C26H24N6O8 [No. 2] by r2SCAN+rVV10 -> mean Bader basin volume (C) 9.0 Å³, mean Bader basin volume (H) 5.0 Å³, mean Bader basin volume (O) 16.4 Å³, mean Bader basin volume (N) 11.1 Å³
Hf-Co-Ni compound Hf2Co2Ni5 [No. 12] by DFT-r2SCAN -> mean Bader basin volume (Hf) 12.8 Å³, mean Bader basin volume (Co) 11.9 Å³, mean Bader basin volume (Ni) 12.7 Å³